Computed values

With HSE06, as a correction to r2SCAN+rVV10, we obtain for LiAl₃As₂S₂ (010) (Pmc2₁) (against: water) an ionisation energy by HSE06 of 5.25 eV and an electron affinity by HSE06 of 2.64 eV.
With r2SCAN+U+rVV10, we obtain for GdTi₁₆Ge₁₅O₄₈ (P1) a density of 4.29 g/cm³ and an energy above competing phases of 134 meV/atom.